First-principles data

crystal & space group & experiment & theory & result \\
\hline
Ba3Zn2Al4 & C2/m & - & r²SCAN & states at the Fermi level per eV per atom of its element (Ba 5d) 0.60; states at the Fermi level per eV per atom of its element (Zn 3d) 0.007; states at the Fermi level per eV per atom of its element (Al 3p) 0.44 \\
MgAu2F8 & P21/c & - & r2SCAN shifted to the HSE06 gap & refractive index at long wavelengths 1.65; electronic permittivity 2.73; refractive index at 589 nm 1.68; birefringence at long wavelengths 0.242; birefringence at 589 nm 0.263; Abbe number 38 \\
NaCa2PbCl8 & P2/m & - & r2SCAN+rVV10 shifted to the HSE06 gap & refractive index at 589 nm (at 17° from a) 1.52; refractive index at 589 nm (along b) 1.67; refractive index at 589 nm (at 17° from c) 1.78 \\
Ti$_{4}$InCuSe$_{8}$ & R3m & - & r²SCAN & field gradient Vzz (Cu) 0.39 ×10²¹ V/m²; field gradient's asymmetry (Cu) 0.00; quadrupole coupling size (Cu) 2.09 MHz; highest NQR line (Cu) 1.05 MHz; field gradient Vzz (In) -4.02 ×10²¹ V/m²; field gradient's asymmetry (In) 0.00 \\
Ga$_{2}$IrRhBa & I$\bar{4}$m2 & - & r²SCAN & states at the Fermi level per eV per atom of its element (Ba 5d) 0.23; states at the Fermi level per eV per atom of its element (Rh 4d) 0.15; states at the Fermi level per eV per atom of its element (Ir 5d) 0.20; states at the Fermi level per eV per atom of its element (Ga 4s) 0.040; states at the Fermi level per eV per atom of its element (Ga 4p) 0.22 \\
Ba2LaAlSe5 & Cmc21 & - & r2SCAN+rVV10 & mean electron mass 0.50 electron masses \\
PdRhLaGe$_{2}$ & P4/nmm & - & r²SCAN & interband ε2 (3 eV) 9.5; interband ε2 (5 eV) 7.8 \\
SrTa3Se6 & P63/mcm & - & r2SCAN+rVV10 & volume 24.5 Å³ per atom \\
CaNb2Ir2 & I4/mmm & - & r²SCAN & states at Fermi level with spin-orbit coupling 0.54 per eV per atom; cohesive energy with spin-orbit coupling 6.07 eV/atom \\
ScBaSi & P4/nmm & - & r²SCAN & shear modulus 19.2 GPa; Young's modulus 49.5 GPa; Poisson ratio 0.29; density 3.97 g/cm³; hydrostatic bulk modulus 38.9 GPa; universal anisotropy index 1.4 \\
PaPb$_{2}$LiS$_{5}$ & Cmc2$_{1}$ & - & r2SCAN+rVV10 & mean Bader basin volume (Li) 3.6 Å³; mean Bader basin volume (Pb) 25.0 Å³; mean Bader basin volume (Pa) 18.7 Å³; mean Bader basin volume (S) 29.3 Å³ \\
Cr$_{4}$AlPdS$_{8}$ & I$\bar{4}$m2 & - & r2SCAN shifted to the HSE06 gap & refractive index at 589 nm (across c) 3.63; refractive index at 589 nm (along c) 3.75 \\
SrPd3Ga4 & P4/mmm & - & r²SCAN & quadrupole coupling size (Ga) 10.8 MHz; highest NQR line (Ga) 5.54 MHz \\
VFe4Al3 & P4/mmm & - & r²SCAN & field gradient Vzz (V) 1.68 ×10²¹ V/m²; field gradient's asymmetry (V) 0.29; quadrupole coupling size (V) 2.11 MHz; highest NQR line (V) 0.448 MHz \\
Ga$_{2}$In$_{5}$Ca$_{4}$ & P2/m & - & r²SCAN & interband ε2 (3 eV) 8.8; interband ε2 (5 eV) 4.0 \\
InZn$_{5}$ & P4/mmm & - & r²SCAN & width of hyperbolic range 0.00 eV; mean interband ε2 from 800 to 2500 nm 57 \\
Cs3BiCl6 & C2/c & - & r2SCAN+rVV10 & distance to the next valence band 0.00 eV \\
In$_{5}$CuPtLa & Imm2 & - & r²SCAN & permittivity at 633 nm (ε1) -7.6; permittivity at 633 nm (ε2) 29 \\
Tl$_{3}$O$_{2}$H & C2/m & - & r2SCAN+rVV10 & electrons per atom (filled shells, H 1s) 0.3; band centre from the valence band top (filled shells, H 1s) -6.54 eV \\
LaInBr4 & R-3m & - & r2SCAN+rVV10 & electron density of states mass 43 m_e; effective density of conduction states at 300 K 7.1e+21 per cm³; distance to the next conduction band 0.02 eV; hole mass 2.7 m_e; hole density of states mass 7.8 m_e; effective density of valence states at 300 K 5.4e+20 per cm³ \\
ZnVO(SeO3)2 & P21/c & - & r2SCAN+U & electron density of states mass 3.0 m_e; effective density of conduction states at 300 K 1.3e+20 per cm³; distance to the next conduction band of its spin 0.00 eV; distance to the conduction bottom of the other spin 0.22 eV; hole mass 12 m_e; hole density of states mass 7.3 m_e \\
MgPoB$_{2}$O$_{6}$ & R$\bar{3}$ & - & HSE & theoretical least direct gap 5.33 eV; theoretical band gap with spin-orbit coupling 3.81 eV; theoretical least direct gap with spin-orbit coupling 3.97 eV \\
Ti$_{4}$BBi$_{2}$ & I4/mcm & - & r²SCAN & mean Bader basin volume (Ti) 12.0 Å³; mean Bader basin volume (B) 13.8 Å³; mean Bader basin volume (Bi) 34.0 Å³ \\
C10H16N4O2 & P-1 & - & r2SCAN+rVV10 & electron density of states mass 14 m_e; effective density of conduction states at 300 K 1.3e+21 per cm³; distance to the next conduction band 0.04 eV; hole mass 14 m_e; hole density of states mass 11 m_e; effective density of valence states at 300 K 9.2e+20 per cm³ \\
Mn$_{2}$ZnRb$_{3}$F$_{9}$ & P$\bar{3}$m1 & - & r2SCAN+U & electron mass (in the ab plane) 0.49 m_e; electron mass (along c) 0.51 m_e \\
Mg5MnSe6 & C2/m & - & r²SCAN & mean spins with what they induce (Mn) 5 μB \\
AlZnAu & Fddd & - & r²SCAN & quadrupole coupling size (Al) 1.20 MHz; highest NQR line (Al) 0.327 MHz \\
pekovite (SrSi$_{2}$B$_{2}$O$_{8}$) & - & refractive index 1.632 (at 589 nm, greatest principal value) & r2SCAN shifted to the HSE06 gap & refractive index at long wavelengths 1.61; electronic permittivity 2.59; refractive index at 589 nm 1.62; birefringence at long wavelengths 0.002; birefringence at 589 nm 0.002; Abbe number 90 \\
CH$_{5}$ClN$_{6}$ & P2$_{1}$/c & - & r2SCAN+rVV10 & hole mass (at 4° from c) 4.4 m_e; hole mass (along b) 6.3 m_e; hole mass (at 4° from the normal to the bc plane) 11 m_e \\
IrLi$_{2}$K$_{2}$O$_{4}$ & C2/m & - & HSE & sizes of the largest moments within atomic spheres (Ir) 0.52 μB \\
Zn18Al11 & Cm & - & r²SCAN & volume 15.8 Å³ per atom \\
Cs2Cu3ZnF12 & R-3m & - & r²SCAN & field gradient Vzz (Cs) -0.89 ×10²¹ V/m²; field gradient's asymmetry (Cs) 0.01; quadrupole coupling size (Cs) 0.074 MHz; highest NQR line (Cs) 0.016 MHz; field gradient Vzz (Cu) -9.37 ×10²¹ V/m²; field gradient's asymmetry (Cu) 0.09 \\